Task: estimate the r2SCAN result for Pd3CuAl [Cmcm, No. 63].
Answer: unscreened plasma energy of the conduction electrons 5.72 eV, smallest principal value of unscreened ħω_p 5.38 eV, plasmonic figure of merit −ε′/ε″ at 633 nm 0.51, solar absorptance at zero transmittance 33 %, luminous transmittance of a 10 nm thick film 31 % and width of the photon-energy range with hyperbolic dispersion 0.00 eV

Q: What does r2SCAN give for CaAuZnGa2 [Imm2, No. 44]?
A: The unscreened plasma energy of the conduction electrons is 6.24 eV, the smallest principal value of unscreened ħω_p is 5.95 eV, the energy of the lowest plasmon mode is 12.47 eV, the plasmonic figure of merit −ε′/ε″ at 633 nm is 0.02, the solar absorptance at zero transmittance is 35 % and the luminous transmittance of a 10 nm thick film is 21 %.

Q: What does r2SCAN give for La5Pt3 [P63/mcm]?
A: The unscreened plasma energy of the conduction electrons is 2.44 eV, the smallest principal value of unscreened ħω_p is 2.36 eV, the energy of the lowest plasmon mode is 11.24 eV, the plasmonic figure of merit −ε′/ε″ at 633 nm is 0.83, the solar absorptance at zero transmittance is 35 % and the luminous transmittance of a 10 nm thick film is 35 %.

Task: estimate the r2SCAN result for Y3Sc3ReTe2 [P-62m, No. 189].
Answer: unscreened plasma energy of the conduction electrons 1.76 eV, smallest principal value of unscreened ħω_p 1.64 eV, energy of the lowest plasmon mode 15.06 eV, solar absorptance at zero transmittance 49 %, luminous transmittance of a 10 nm thick film 28 % and width of the photon-energy range with hyperbolic dispersion 0.00 eV

Q: What does r2SCAN give for Ca4PtAu3 [Pmm2]?
A: The unscreened plasma energy of the conduction electrons is 4.29 eV, the smallest principal value of unscreened ħω_p is 3.47 eV, the energy of the lowest plasmon mode is 8.27 eV, the solar absorptance at zero transmittance is 46 %, the luminous transmittance of a 10 nm thick film is 38 % and the width of the photon-energy range with hyperbolic dispersion is 0.00 eV.

Task: estimate the r2SCAN result for Hf6Ru5Rh [Immm, No. 71].
Answer: unscreened plasma energy of the conduction electrons 3.95 eV, smallest principal value of unscreened ħω_p 3.78 eV, energy of the lowest plasmon mode 12.73 eV, solar absorptance at zero transmittance 47 %, luminous transmittance of a 10 nm thick film 27 % and width of the photon-energy range with hyperbolic dispersion 0.00 eV

Task: estimate the r2SCAN result for CaY2Si2 [P4/mbm, No. 127].
Answer: unscreened plasma energy of the conduction electrons 2.06 eV, smallest principal value of unscreened ħω_p 2.01 eV, energy of the lowest plasmon mode 13.88 eV, solar absorptance at zero transmittance 54 %, luminous transmittance of a 10 nm thick film 29 % and width of the photon-energy range with hyperbolic dispersion 0.00 eV

Task: estimate the r2SCAN result for YPd2Ga2 [I4/mmm, No. 139].
Answer: unscreened plasma energy of the conduction electrons 5.27 eV, smallest principal value of unscreened ħω_p 5.12 eV, energy of the lowest plasmon mode 13.83 eV, plasmonic figure of merit −ε′/ε″ at 633 nm 1.2, solar absorptance at zero transmittance 32 % and luminous transmittance of a 10 nm thick film 48 %